DFT results

Formula, Symmetry, Case, Theory, Remark, Valence band maximum below the vacuum level [eV], experiment
rhombohedral In₂SSe, "R3m, no. 160", "freestanding sheet, layer count 4", PBE+D3(BJ), doubtful, 5.28, -
α-quartz O₂Si(0001), "P3₁21, no. 152", 7.4 Å slab, PBE0@PBE, -, 10.23, O2Si (amorphous): ionisation energy = 9.4 eV